DFT results

1. Li8Ag4BiSb3 (P-43m): AM05 (remark: doubtful: it includes the strain energy of another functional's geometry) excess enthalpy over a mechanical mixture of F-43m Li2AgBi and F-43m Li2AgSb 1.571 meV per atom